DFT results

Within r²SCAN+rVV10, the band of the rock of CH3 bonded to Si (the highest in wavenumber of 3 such; 3 modes per cell) at the reacting site after the step O-H* + SiMe3(NMe2) → O-SiMe3* + HNMe2 on α-quartz SiO2(0001) surface with 9.7 geminal silanols/nm² (1.4 nm² per periodic cell) (remark: such values missed their lab check in r2SCAN+rVV10; the product may have lower forms) is found to have an ω_harm (intensity-weighted mean) of 868 cm^-1 and a harmonic wavenumber ν̃ of the deuterated analogue (D instead of H) of 759 cm^-1.